| compound | space group | method | bulk modulus B [GPa] | measured |
|---|---|---|---|---|
| Gd3Ga5O12 | Ia-3d | r2SCAN meta-GGA | 173 | bulk modulus = 173.02 GPa (garnet, single crystal, 293 K, Hill average of single-crystal constants, adiabatic, ultrasonic pulse) |
| ScNiCu2 | I4/mmm | r2SCAN meta-GGA | 134 | - |
| GaGeSr | No. 194 | r2SCAN meta-GGA | 51 | - |
| SbSc$_{5}$Te$_{4}$ | No. 166 | r2SCAN+rVV10 | 71 | - |
| GdPdSi$_{3}$ | No. 107 | r2SCAN+rVV10 | 121 | - |
| CaHfPt$_{2}$ | No. 225 | r2SCAN meta-GGA | 137 | - |
| HfMoAl | Cmcm | r2SCAN meta-GGA | 160 | - |
| Ba$_{3}$NiO$_{4}$ | No. 161 | r2SCAN meta-GGA | 78 | - |
| CdYb | No. 221 | r2SCAN meta-GGA | 44 | - |
| Bi$_{2}$CoFeO$_{6}$ | No. 146 | r2SCAN meta-GGA | 125 | - |
| Al$_{2}$Ni$_{3}$Ti | No. 164 | r2SCAN meta-GGA | 179 | - |
| BTa$_{2}$ | No. 140 | r2SCAN meta-GGA | 261 | - |
| PbS$_{2}$ | No. 227 | r2SCAN meta-GGA | 32 | - |
| P$_{2}$PdRb$_{2}$ | No. 63 | r2SCAN meta-GGA | 23 | - |
| CaCd$_{7}$Te$_{8}$ | No. 216 | r2SCAN+rVV10 | 40 | - |
| CdPdY$_{4}$ | No. 216 | r2SCAN meta-GGA | 59 | - |